DFT results

Calculations on SrHgPb [P63mc] with r²SCAN yield a partial DOS of Sr 4d states at E_F per eV and Sr atom of 0.10, a partial DOS of Hg 5d states at E_F per eV and Hg atom of 0.007, a partial DOS of Pb 6s states at E_F per eV and Pb atom of 0.016 and a partial DOS of Pb 6p states at E_F per eV and Pb atom of 0.13.
With r²SCAN, we obtain for Th2ScB6C3 [P6/mmm] a partial DOS of Th 6d states at E_F per eV and Th atom of 0.17, a partial DOS of Th 5f states at E_F per eV and Th atom of 0.26, a partial DOS of Sc 3d states at E_F per eV and Sc atom of 0.49, a partial DOS of B 2p states at E_F per eV and B atom of 0.10 and a partial DOS of C 2p states at E_F per eV and C atom of 0.19.
Calculations on Sc2Pt2In [Immm] with r²SCAN yield a partial DOS of Sc 3d states at E_F per eV and Sc atom of 0.63, a partial DOS of Pt 5d states at E_F per eV and Pt atom of 0.13, a partial DOS of In 5s states at E_F per eV and In atom of 0.022 and a partial DOS of In 5p states at E_F per eV and In atom of 0.42.
With r²SCAN, we obtain for Ni2 Pt1 Sn1 [P4/mmm] a partial DOS of Ni 3d states at E_F per eV and Ni atom of 0.52, a partial DOS of Pt 5d states at E_F per eV and Pt atom of 0.28, a partial DOS of Sn 5s states at E_F per eV and Sn atom of 0.001 and a partial DOS of Sn 5p states at E_F per eV and Sn atom of 0.088.
Calculations on Al6 Ni1 Y1 [P4/mmm] with r²SCAN yield a partial DOS of Y 4d states at E_F per eV and Y atom of 0.30, a partial DOS of Ni 3d states at E_F per eV and Ni atom of 0.081 and a partial DOS of Al 3p states at E_F per eV and Al atom of 0.14.
With r²SCAN, we obtain for Ag1 Cu2 Pd1 [P4/mmm] a partial DOS of Pd 4d states at E_F per eV and Pd atom of 0.17, a partial DOS of Cu 3d states at E_F per eV and Cu atom of 0.11 and a partial DOS of Ag 4d states at E_F per eV and Ag atom of 0.047.
With r²SCAN, we obtain for La4PdPt3 [Pmm2] a partial DOS of La 5d states at E_F per eV and La atom of 0.91, a partial DOS of La 4f states at E_F per eV and La atom of 0.092, a partial DOS of Pd 4d states at E_F per eV and Pd atom of 0.097 and a partial DOS of Pt 5d states at E_F per eV and Pt atom of 0.11.
Calculations on Ga4 In5 Sn2 [C2/m] with r²SCAN yield a partial DOS of In 5s states at E_F per eV and In atom of 0.12, a partial DOS of In 5p states at E_F per eV and In atom of 0.29, a partial DOS of Ga 4s states at E_F per eV and Ga atom of 0.094, a partial DOS of Ga 4p states at E_F per eV and Ga atom of 0.24, a partial DOS of Sn 5s states at E_F per eV and Sn atom of 0.078 and a partial DOS of Sn 5p states at E_F per eV and Sn atom of 0.37.